First-principles data

- SbAsSSe2 (Cm, #8): PET-OMat-S+D3(BJ) (machine-learned potential) volume 23.8 Å³ per atom
- Ca3Sn(10-11) slab (P63/m, #176), 12.4 Å thick layer: r2SCAN+D3(BJ) density of states within about 0.2 eV of the Fermi level 0.556 states/eV per atom
- NaAgV2O4F4 (P2/c, #13), neutral vacancy on the Ag sublattice (v(Ag)), 48-atom supercell, elemental reference states: DFT (LDA) (remark: doubtful: it includes the strain energy of another functional's geometry) formation energy 1.53 eV
- Ti2WAl (P4/mmm), Ni substituting for Al, 1 in 8: hybrid DFT (HSE06) density of states within about 0.4 eV of the Fermi level 0.499 states/eV per atom
- chalcopyrite CuBSe2, Pt atom occupying a Cu lattice site (PtCu), 1 of 10 replaced: DFT (LDA) (remark: doubtful: it includes the strain energy of another functional's geometry) substitution energy 1.42 eV
- GaS2 (P-1, #2), atomically thin sheet, 3-layer: PBEsol+D3 mean electron effective mass 0.35 electron masses
- cubic tin telluride, Ru atom occupying a Sn lattice site (RuSn), 1 of 16 replaced: hybrid DFT (HSE06) substitution energy 1.43 eV
- Hg3Zn2Te5 (C2, #5): SevenNet-l3i5 (machine-learned potential) bulk modulus 38 GPa
- strontium iron niobate (P21/c, #14), neutral vacancy on the O sublattice (VO) (site 3 of 3), 40-atom supercell, elemental reference states: DFT (r2SCAN) (remark: not the ground state) formation energy 4.53 eV
- chalcopyrite CuAlSe2 (I-42d), B substituting for Cu, 1 in 8: BEEF-vdW (remark: doubtful: it includes the strain energy of another functional's geometry) substitution energy 4.28 eV
- BaNi3Zn2 (P6/mmm, #191), Ga atom occupying a Zn lattice site (GaZn), 25% Ga doping: DFT (PBEsol) density of states within about 0.4 eV of the Fermi level 0.499 states/eV per atom
- MgBe2Te3(010) slab (Cc, #9), 6.3 Å thick layer: DFT (r2SCAN) electron affinity 3.38 eV
- Sr2MgAg4Ga3 (P-4m2, #115), neutral Ga interstitial (Ga(i)), 30 atoms/cell: TM density of states within about 0.4 eV of the Fermi level 0.478 states/eV per atom
- Mg2CdHgSe4 (I-4): HLE17 calculated band gap 1.94 eV
- TiVAl2(110) slab (P4/mmm, #123), 7.7 Å thick layer: SevenNet-l3i5 (machine-learned potential) surface energy 1.80 J/m²
- Ti4C3Ge MAX phase: r2SCAN+SOC density of states within about 0.4 eV of the Fermi level 0.272 states/eV per atom
- Ni2AuSn2Sb2(10-11) slab (R-3m, #166), 7.3 Å thick layer: DFT (r2SCAN) work function 4.41 eV
- ScVP2O8 (C2/m, #12): DFT (r2SCAN) largest spin moment on one atom 1.869 μB
- La3Al2 (P4/mbm, #127): hybrid DFT (HSE06) density of states within about 0.4 eV of the Fermi level 0.910 states/eV per atom
- MgZn3Se2Te2 (P3m1), Al substituting for Zn (next to 1 Se and 3 Te), 1 in 12: DFT (r2SCAN) substitution energy 1.17 eV
- Ni5Si(10-10) slab (P-62m, #189), 7.3 Å thick layer: hybrid DFT (HSE06) work function 4.51 eV
- Mg2NiS4 (Cmmm): PBEsol+DMFT largest lasting moment of a d shell in the paramagnet 0.000 μB, largest instantaneous moment of a d shell 1.045 μB
- Sc3CoAl3Sn2 (P-62m, #189): vdW-DF3-opt1 density of states within about 0.2 eV of the Fermi level 0.378 states/eV per atom
- Hf2RuAl3 (P63/mmc, #194): vdW-DF-cx (remark: doubtful: it includes the strain energy of another functional's geometry) formation energy -0.56 eV per atom